DFT results

LAK with a full core hole on r²SCAN geometries gives an O atom (neighbours Ga at 1.86 Å (which has 4 O), Zn at 1.95 Å (4 O), In at 2.13 Å (6 O); 1.99 Å from the defect) at an O vacancy (charge +2; the missing O was bonded to 2 Ga and 1 Zn; nearest metals Ga at 2.1 Å, Zn at 2.2 Å, Ga at 2.6 Å, Zn at 3.0 Å and In at 3.2 Å) in am-InGaZnO4 (remark: such values missed their lab check; a learned potential made the glass) a ΔE_onset (O K-edge XAS, relative to the same atom without the defect) of 0.44 eV and an O K-edge absorption centroid shift relative to the same atom without the defect of -0.08 eV.